Simulation summary

crystal & space group & method & remark & formation energy [eV/atom] \\
\hline
NaLaIn2Cl6 & R3 & LAK & doubtful: it includes the strain energy of another functional's geometry & -2.04 \\